Calculated properties

CHGNet 0.3.0+D3(BJ) (machine-learned potential) predicts that Li5HfP3 in C2/c, no. 15 ((001) in-plane biaxial strain of -1.6%) has a mean atomic volume of 16.4 Å^3/atom.